ordered RbNa₀.₅Li₀.₅Te in P4̄m2, tetragonal by WC => mean electron mass 0.22 m_e
MgLaAuP2 in P3m1 by PBEsol => mean electron mass 0.42 m_e
SrPbSe₂ in P4/mmm, tetragonal by vdW-DF-C09 => mean electron mass 0.14 m_e
ScFBrI in R3m by r2SCAN+rVV10 (remark: doubtful) => mean electron mass 1.24 m_e
MgAg₂SnSSe₃ in Cm, monoclinic by HSE06 => mean electron mass 0.16 m_e
YAgOSe in R3̄m, rhombohedral by TASK => mean electron mass 0.49 m_e
ScTlGeI6 in P312 by r2SCAN (remark: doubtful) => mean electron mass 2.39 m_e
ordered Sr₀.₈Ba₀.₂S in I4/mmm, tetragonal by PBEsol => mean electron mass 0.43 m_e
CdPb₂Se₃ in P3̄m1, trigonal by PBEsol => mean electron mass 0.22 m_e
NaNbTe₂ in P6̄m2, hexagonal by SCAN => mean electron mass 0.49 m_e
Al₂SeSBr₂ in P1̄, triclinic by LDA (remark: doubtful: it relaxed to a cell whose proportions differ from the given one's by over 8%) => mean electron mass 0.44 m_e
ScBr₂Cl in C2/m, monoclinic by vdW-DF2 (remark: doubtful) => mean electron mass 1.93 m_e
BaMgTe₂ in Cmcm, orthorhombic by PBEsol => mean electron mass 0.38 m_e
Ra₂MgCaSe₄ in P2/m, monoclinic by mTASK => mean electron mass 0.44 m_e
LiYPtSn in F-43m by WC (remark: doubtful) => mean electron mass 1.12 m_e
ordered CdSi₀.₅Ge₀.₅P₂ in I4̄, tetragonal by OFR2 => mean electron mass 0.26 m_e
Mg₃CoMn₆O₁₆ in P3m1, trigonal by r2SCAN (remark: not the ground state; doubtful) => mean electron mass 2.09 m_e
Be₃ZnS₃Te in R3m, rhombohedral by r2SCAN+rVV10 => mean electron mass 0.35 m_e
BaSn₂S₃ in I4/mmm, tetragonal by LDA (remark: doubtful: the gap is so narrow that the bands may be inverted) => mean electron mass 0.10 m_e
MgCu₂SnTe₄ in I4̄, tetragonal by TASK => mean electron mass 0.24 m_e
CdGaAlSTe3 in P1 by PBEsol (remark: doubtful) => mean electron mass 0.35 m_e
SrLaAuSTe₂ in Cmcm, orthorhombic by LMBJ => mean electron mass 0.49 m_e
Li4BaAs2 in R-3m by r2SCAN => mean electron mass 0.44 m_e
KNa4F5 in R-3m by r2SCAN => mean electron mass 0.56 m_e
HfPt₃S₃Se₅ in Pm, monoclinic by r2SCAN+D3(BJ) => mean electron mass 0.42 m_e
RbCsGaF₅ in Pmmm, orthorhombic by PBEsol => mean electron mass 0.56 m_e
NaLiRb2S2 in C2 by HSE06 => mean electron mass 0.32 m_e
NaBaAgHfSe4 in I-4 by PBEsol (remark: doubtful) => mean electron mass 1.07 m_e
Mg₃SnSe₄ in I4̄2m, tetragonal by PBEsol (remark: doubtful) => mean electron mass 0.57 m_e
Al₂B₆N₅P₃ in P3m1, trigonal by HLE17 => mean electron mass 0.72 m_e
Ti4Pd3PtGe4 in P-43m by r2SCAN => mean electron mass 1.04 m_e
MgCd₂S₃ in P3m1, trigonal, (0001) in-plane biaxial strain of +2.4% by PBEsol => mean electron mass 0.15 m_e